Computed values

OH-terminated amorphous TiO₂ (4.1 OH nm⁻²), reaction O-H* + Ti(NMe2)4 → O-Ti(NMe2)3* + HNMe2 (Ti(NMe2)4 = tetrakis(dimethylamido)titanium) at a full inhibitor layer of (dimethylamino)trimethylsilane (bound by SiMe3(NMe2) + H* → SiC3H9* + C2H7N; 3.4 per nm²), less one molecule per cell,, 1.46 nm² supercell; HSE06-D3(BJ)//r²SCAN+rVV10 (remark: not checked against measurements; one patch of a glass that a learned potential made); ETS relative to the separated reactants -0.91 eV; energy of the adsorbed products relative to the separated reactants -1.62 eV; overall reaction energy, separated reactants to separated products -1.55 eV
InGaZnO₄ (space group P2/m, No. 10), nearest-neighbor N_O–Li_Zn pair, Ga and Zn ordered in rows, charge +3, spin 1/2, on the O site with 2 Ga and 2 Zn at a mean 1.99 Å, about C1 symmetry, nucleus: Ga with 5 O at 1.84 to 2.11 Å, 2.67 Å from the atom with the most spin; hybrid DFT (HSE06) (remark: the isotropic part lacks core polarization); A_iso(⁶⁹Ga) 54.1 MHz; ⁶⁹Ga anisotropic hyperfine parameter b (A∥ = a + 2b) 3.59 MHz